[WC] tetragonal NiRu₂Mo in No. 123, fixed NbRu₂Ni cell: magnetization M = 0.00 Bohr magnetons per atom
[PBEsol] hexagonal Cu₃V in No. 194: magnetization M = 0.00 Bohr magnetons per atom